DFT (PBEsol) predicts that PrScO₃ with the ilmenite structure (stress-free) (remark: not checked against measurements; the ilmenite-type cell's phonons weren't tested) has an energy with the perovskite phase taken as zero of 636.0 meV per formula unit.

r2SCAN on r2SCAN+rVV10 geometries predicts that reacted trimethyl(pyrrolidino)silane (turned into C7H18NSi (with H from the slab, with no bond to the surface)) on amorphous SiO₂ with a surface OH density of 4.1 nm⁻² (coverage 0.69 per nm²) (remark: one small patch, and a learned potential made the glass; the surface is metastable, as it has a lower form; other products may be lower) has a vacuum level with the adsorbate relative to that of the adsorbate-free surface of -0.94 eV.

HSE06 hybrid DFT predicts that F_O in amorphous Ga-Zn oxide (Ga:Zn = 5:1) (at an O site originally bonded to Ga at 1.81 Å, Ga at 1.84 Å, Zn at 2.08 Å) (remark: a learned potential made the glass; not checked against measurements; one site in one model) has an incorporation energy of ½F₂ into the O vacancy (initial charge 0, final charge +1, Fermi energy at the CBM, negative if exothermic) of -3.22 eV and an incorporation energy of ½F₂ into the O vacancy (initial charge +2, final charge +1, Fermi energy at the CBM, negative if exothermic) of -4.58 eV.

HSE06 ΔSCF on r2SCAN geometries predicts that an O atom (neighbours Ga at 1.82 Å (which has 4 O), Zn at 1.93 Å (4 O), In at 2.04 Å (5 O)) in amorphous In-Ga-Zn oxide (In:Ga:Zn = 1:1:2) (defect-free, quenched sample 5) (remark: not checked against measurements; a learned potential made the glass) has a ΔEB(O 1s) with respect to the pristine-film O average of -0.46 eV.

r2SCAN meta-GGA gives a Si dangling bond (backed by three Si, a centre of the Pb family) near the interface of SiO2 on Si(001) under 1.5% biaxial compression (0.9 Å into the Si from interface 1) (remark: one site in one model; shallow levels aren't counted) an equilibrium trap charge state with EF at Ev of Si of 0.00 e and a defect charge state with the Fermi level at the Si conduction band edge of -1 e.

rev-vdW-DF2 gives the Si-terminated HfSi(210) slab (bulk axes b < c < a) with adsorbed cyclic CCHCHCHCH (remark: this method missed its lab check) a ΔEf [CH₄(g)/H₂(g) reference] of 4.66 eV.

B3LYP-D4/C-PCM gives the aqueous cleavage of the Si-N bond of Si(OH)3-NHSiH3 (a cluster model of silicon nitride) by HF2⁻ (3 further explicit waters, etchant at 1 mol/L, associative path) (remark: this method missed its lab check; ωB97M-V's Si-N barriers are far below those from measured etch rates) a free energy difference at 25 °C between the two points that fix the ωB97M-V barrier (upper minus lower) of 65.1 kJ/mol.

r2SCAN meta-GGA gives V_OH defect (one H inside an O vacancy) in a-In-Ga-Zn-O with In:Ga:Zn = 2:1:3 (charge 0, with H bonded to Zn at 1.75 Å, In at 2.11 Å, Zn at 2.20 Å, and 2.74 Å from the nearest O) (remark: a learned potential made the glass) a Bader charge of the hydrogen atom of -0.49 e.

ωB97M(2)//PBE0-D3(BJ) predicts that the gas-phase reaction Ni(guan)2 → Ni(guan) + guan (guan: N,N'-diisopropyl-2-dimethylamidoguanidinato) (remark: not checked against measurements; a ground state's spin is unsure) has a bond dissociation enthalpy (BDE) at 298 K of 386.6 kJ/mol.

optB88-vdW//rev-vdW-DF2 gives the (001) face of Ni₂Si (dinickel silicide) [Pnma] (outer planes as cut: Ni/Ni/Si/Ni at depths of 0.0/0.7/1.3/1.7 Å, axes: 5.0 × 3.7 × 7.0 Å) (remark: not checked against measurements) an electron work function of 4.94 eV. Experiment gives Ni2Si (Pnma) a work function of 4.79 eV (polycrystal).

r2SCAN meta-GGA gives an yttrium–oxygen divacancy (VY–VO) in bixbyite yttria (charge -1, on the Y site with 6 O at 2.25 to 2.33 Å, atom: Y with 6 O at 2.14 to 2.40 Å, 3.4 Å from the defect) a net Bader charge on Y in the ground state of 2.20 e and a Bader charge difference Δq of Y (defective minus pristine crystal) of -0.01 e.

CCSD(T)//ωB97X-D3(BJ) gives the gas-phase ion-pair formation e⁻ + GaMe2 → GaMe⁺ + CH3⁻ + e⁻ (remark: not checked against measurements) a reaction threshold energy from thermochemistry at 0 K of 9.19 eV.

HSE06 on r2SCAN geometries predicts that a Zn atom (bonded to 3 O and 1 H; to 4 O without the defect; 1.68 Å from the defect) at interstitial H (charge -1; as H on metal; nearest metals Zn at 1.7 Å, Zn at 1.7 Å, In at 2.6 Å, Ga at 3.3 Å and Zn at 3.3 Å) in amorphous InGaZnO₄ (remark: such values missed their lab check; a learned potential made the glass; usually not the lowest form at this charge) has a C_Q (e²qQ/h) of ⁶⁷Zn of -11.1 MHz.

harmonic transition-state theory on RPBE//rev-vdW-DF2 gives the reaction Ru(tmm)(CO)3* + O* → Ru(tmm)(CO)2* + CO2* on Ru(0001) (tmm: trimethylenemethane) (remark: only an estimate, as no saddle converged) a log10(kf/s⁻¹) at 200 °C, per site at unit coverages of -3.9, a log10(kf/s⁻¹) at 300 °C, per site at unit coverages of -1.0, a log10(kf/s⁻¹) at 400 °C, per site at unit coverages of 1.0 and a lg(k_rev/s⁻¹) at 300 °C, site-normalised, unit coverages of 3.9.

r2SCAN meta-GGA gives Sc/Ta co-doped tetragonal HfO₂ (P42/nmc) with 6.25% Sc and 6.25% Ta on the cation sites (stress-free, one quasi-random Hf28Sc2Ta2O64 cell) (remark: the same calculation in r2SCAN+rVV10 missed its lab check; the tetragonal cell has distorted in this method) a relative energy with respect to the ferroelectric Pca2_1 phase of 74.6 meV per formula unit.

DFT (PBEsol) gives HfO₂ in the tetragonal P42/nmc phase with 6.25% cerium substitution on the cation sublattice (stress-free, one quasi-random Hf30Ce2O64 cell) (remark: not checked against measurements) a calculated band gap Eg (counting any defect levels) of 2.43 eV.

r2SCAN+rVV10//rev-vdW-DF2 predicts that the reaction Ir(MeCp)(chd)* → Ir(cyclo[CH2CHCHCHCHCH])(MeCp)* + H* on Ir(111) precovered with 7.4 O per nm² (1.61 nm² cell, chd: 1,3-cyclohexadiene) (remark: the same calculation in rev-vdW-DF2 missed its lab check on clean surfaces' barriers; any barrier to entering the layer is left out) has a transition-state energy relative to the gas-phase reactant of -1.06 eV.

HSE06 hybrid DFT predicts that a vacancy–B defect pair (VSi–BGe) in zinc-blende SiGe (an ordered alloy, charge -1, spin 1, about C3v symmetry) (remark: the ground state is unsure) has a net unpaired spin on all boron atoms combined of 0.00 electrons, a net unpaired spin on all germanium atoms combined of 1.35 electrons and a net unpaired spin on all silicon atoms combined of 0.65 electrons.

PBEsol + Boltzmann transport with a constant mean free path predicts that GaNb₄S₈ [F-43m] (r2SCAN structure) (remark: not checked against measurements) has an orbital MR (B ⊥ I, Bλ = 100 T nm, three-axis average) of 0.84 %, an orbital MR (B ⊥ I, Bλ = 1000 T nm, three-axis average) of 29 %, an ordinary (orbital) longitudinal magnetoresistance averaged over three axes at a field–mean-free-path product of 100 T nm of 0.14 % and an ordinary (orbital) longitudinal magnetoresistance averaged over three axes at a field–mean-free-path product of 1000 T nm of 2.2 %.

binary-encounter-Bethe (BEB) theory on Hartree-Fock orbitals with an ωB97M-V threshold predicts that gaseous Zn(OtBu)2 (name: bis(tert-butoxo)zinc) (remark: not checked against measurements) has a kiz (Maxwellian, Te = 2 eV) of 4.2e-16 m³/s, a kiz (Maxwellian, Te = 3 eV) of 3.7e-15 m³/s, a kiz (Maxwellian, Te = 5 eV) of 2.7e-14 m³/s and a kiz (Maxwellian, Te = 10 eV) of 1.6e-13 m³/s.

r2SCAN+rVV10 gives polar orthorhombic (Pca21) ZrO₂ ((001) film at 0% biaxial strain, uniform polarization reversal with oxygen crossing the cation planes, through Pbcm) a mean anion displacement between the two polarization states, relative to the cations of 0.694 Å and an effective charge per anion over the polarisation reversal path of -2.02 e.

HSE06-D3(BJ)//r2SCAN+rVV10 gives the etch step (*N)SiF3 + HCl(g) → *NH + SiClF3(g) (HCl breaking the last Si-N back bond; once the site has reacted with 2 HF) on a-Si₃N₄ with 4.3 NH₂/nm² and 4.3 NH/nm² (at the Si that starts bonded to F at 1.58, F at 1.58, F at 1.58 and N at 1.67 Å, whose 1.67 Å bond breaks, 1.16 nm² cell) (remark: its edge-sharing tetrahedra may be unusually reactive; one patch of a glass that a learned potential made; one site of one small amorphous model; the surface is metastable, as it has a lower form) a calculated electronic band gap of the thin slab model at the end of the step, including surface states, with any evolved gas removed of 4.24 eV, a vacuum-aligned highest occupied level of the product slab, free of gaseous products of -5.09 eV and a vacuum-referenced energy of the slab's lowest unoccupied state after reaction and desorption of any volatile product of -0.85 eV.

rev-vdW-DF2 predicts that a parallel bilayer of GaSe-type AlTe on InSe in AbbA AbbA stacking (sites lettered from the bottom, anions in capitals, strained to a common lattice) (remark: not checked against measurements; sensitive to the choice of valence shells) has a total energy relative to the AbbA BccB-stacked bilayer of 87.91 meV per unit cell and a vertical separation between the closest atomic planes of neighboring layers of 3.973 Å.

ωB97M-V//ωB97X-D3(BJ) predicts that the gas-phase dissociation Ru(PMe3)⁺ → Ru + PMe3⁺ (remark: not checked against measurements; an atom's spin-orbit lowering may be too small) has an energy change on dissociation at 0 K of 3.76 eV.